First-principles data

## ZrMn4Al8 [I4/mmm], (110) surface, ending in half a plane of Mn over 2 Al
DFT (r2SCAN) results
surface formation energy: 1.8 J m-2

## NiAs-type TiSb [P63/mmc], (0001) surface, ending in half a plane of Sb over Ti
DFT (r2SCAN) results
surface formation energy: 1.6 J m-2

## GaAlS3(010) slab [Cc], terminated by GaS (out of GaAlS3), with AlS2 (out of GaAlS3) and GaAlS3 beneath
DFT (r2SCAN) results
surface formation energy: 0.6 J m-2

## GdRhIn2(100) slab [Cmcm], GdRhIn2-terminated, with GdRhIn2 beneath
DFT (r2SCAN) results
surface formation energy: 1.2 J m-2

## BaPt2O6 [P-31m], (10-11) surface, ending in 2 O over Pt
DFT (r2SCAN) results
surface formation energy: 0.9 J m-2

## PbSe2(101) slab [I4/mcm], terminated by half a plane of Pb, with Se beneath
r2SCAN+rVV10 results
surface formation energy: 0.5 J m-2

## fluorite-type PtIn2(111) slab, In-terminated, with Pt beneath
DFT (r2SCAN) results
surface formation energy: 0.9 J m-2

## KMo2O2Cl7(010) slab [C2/c], terminated by Cl (out of KCl3), with O2Cl2, 2 Mo, 2 Cl, KCl2 (out of KCl3) and KCl3 beneath
r2SCAN+U+rVV10 results
surface formation energy: 0.2 J m-2

## C8H4O4Sn(10-1) slab [C2], O-terminated, with HO beneath
r2SCAN+rVV10 results
surface formation energy: 0.2 J m-2

## KNd2CuS4(001) slab [Cmcm], terminated by half a plane of KCuS, with S beneath
DFT (r2SCAN) results
surface formation energy: 0.5 J m-2

## Sn(SCN)F(010) slab [Pnma], Sn(SCN)F-terminated, with Sn(SCN)F beneath
r2SCAN+rVV10 results
surface formation energy: 0.2 J m-2

## B33 HfPt(010) slab, Pt-terminated, with Hf beneath
DFT (r2SCAN) results
surface formation energy: 1.9 J m-2

## CeAuGe [P63mc], (10-10) surface, ending in half a plane of Ce over AuGe
DFT (r2SCAN) results
surface formation energy: 1.4 J m-2

## PdP2 [C2/c], (110) surface, ending in half a plane of Pd over P
DFT (r2SCAN) results
surface formation energy: 1.4 J m-2

## FeB-type NdPt(210) slab, Pt-terminated, with Nd beneath
DFT (r2SCAN) results
surface formation energy: 1.0 J m-2

## HfTi3N(010) slab [Pmn21], Hf-terminated, with Ti beneath
DFT (r2SCAN) results
surface formation energy: 2.0 J m-2

## Na3OCl(100) slab [Pm-3m], terminated by half a plane of NaCl, with Na2O beneath
DFT (r2SCAN) results
surface formation energy: 0.5 J m-2

## Na2Cr2O7(011) slab [P-1], O-terminated, with O and 2 O beneath
DFT (r2SCAN) results
surface formation energy: 0.2 J m-2

## Sr2Ti6O13 [C2/m], (100) surface, ending in half a plane of O over Sr
r2SCAN+U results
surface formation energy: 0.9 J m-2

## AlB2-type GdB2(10-11) slab, B-terminated, with Gd beneath
DFT (r2SCAN) results
surface formation energy: 1.6 J m-2

## In2GeS4(201) slab [C2/m], S-terminated, with S and In beneath
DFT (r2SCAN) results
surface formation energy: 0.2 J m-2

## SrGaGe(10-10) slab [P63/mmc], terminated by half a plane of Sr, with GaGe beneath
DFT (r2SCAN) results
surface formation energy: 0.9 J m-2

## Bi2Cu5B4O14(111) slab [P-1], O-terminated, with Bi beneath
DFT (r2SCAN) results
surface formation energy: 0.3 J m-2

## CsNiBr3(11-20) slab [P63/mmc], Br-terminated, with CsNiBr beneath
r2SCAN+U+rVV10 results
surface formation energy: 0.3 J m-2

## Ca2Sb(001) slab [I4/mmm], Ca-terminated, with Sb beneath
r2SCAN+rVV10 results
surface formation energy: 0.6 J m-2

## Ba2Ge [Pnma], (100) surface, ending in Ba over Ba
DFT (r2SCAN) results
surface formation energy: 0.6 J m-2

## CrCoSi [Pnma], (001) surface, ending in Cr over Si
DFT (r2SCAN) results
surface formation energy: 2.6 J m-2

## Hf2In(101) slab [I4/mmm], terminated by half a plane of In, with Hf beneath
DFT (r2SCAN) results
surface formation energy: 1.8 J m-2

## NdPtGa [Pnma], (001) surface, ending in Ga over Pt
DFT (r2SCAN) results
surface formation energy: 1.4 J m-2

## Sr6CaZr(BO3)6 [R-3], (3-2-12) surface, ending in O over O
DFT (r2SCAN) results
surface formation energy: 0.8 J m-2

## Ti3P [P42/n], (110) surface, ending in 2 Ti over TiP
DFT (r2SCAN) results
surface formation energy: 2.0 J m-2

## Zn2TeSe [I-42d], (102) surface, ending in Zn over Zn2Te2Se2
r2SCAN+rVV10 results
surface formation energy: 0.5 J m-2